amorphous InGaZnO4 (cooled at 3 K/ps), O atom (bonded to 2 Ga and 1 Zn; 3.11 Å from the defect) at interstitial H (charge -1; as a hydroxyl; nearest metals Ga at 2.4 Å, Zn at 2.5 Å, Ga at 2.5 Å, Zn at 2.7 Å and Zn at 2.8 Å) by DFT-r2SCAN (remark: not checked against measurements; a learned potential made the glass; it may ionize in a larger cell; metals trap two of the electrons, and in HSE06 such forms are almost never as stable as charge +1; includes a lasting rearrangement of the glass; without the cell's charged background, about 0.2 eV higher per unit of positive charge; with the core hole its sign may differ) -> initial-state ΔBE(O 1s) vs. the O mean in the defect-free film 0.65 eV, initial-state O 1s core-level binding energy shift relative to the same atom in the defect-free structure 0.15 eV